Benchmark for OsSbTe (P21/c)

### Density
| source | value | notes |
|---|---|---|
| experiment | 10.96 g/cm³ | arsenopyrite type, 298 K, X-ray density |
| r²SCAN | 10.82 g/cm³ | calculated |
| r2SCAN+rVV10 | 10.91 g/cm³ | calculated |
| HSE | 11.06 g/cm³ | calculated |
| r2SCANh | 10.96 g/cm³ | calculated |
| GGA-PBE | 10.64 g/cm³ | calculated |